Calculated properties

r2SCAN meta-GGA gives Zr₄Re₂N (Fd3̄m, #227) a B0 of 194 GPa.

r2SCAN meta-GGA gives Zr₅Ga₃ (P6₃/mcm, #193) a B0 of 113 GPa.